indium aluminum oxide (InAlO₃) [No. 194], biaxially strained by +1.5% in the (0001) plane | GW (G₀W₀@PBE) | calculated direct gap Eg,dir 4.264 eV
Eu-Ga-Al compound EuGaAl₃ [No. 119], +2% biaxial (001) strain at constant perpendicular cell length | LAK | total magnetic moment per atom 1.38 μ_B/atom